Simulation summary

r²SCAN+rVV10//rev-vdW-DF2 run on reaction 7 [Al(CH3)2Cl]2(g) + ZrF4(g) → ZrAl3(s) + 7 Al(CH3)Cl2(g) + 4 AlF(g) + 21 CH3(g) (remark: this method missed its lab check, putting depositions too far uphill) finished: electronic energy change of the reaction, ΔE = 51.63 eV, ΔrG at 200 °C, pi = 1 bar for every gas = 32.19 eV, ΔrG at 300 °C, pi = 1 bar for every gas = 28.65 eV, ΔrG at 400 °C, pi = 1 bar for every gas = 25.17 eV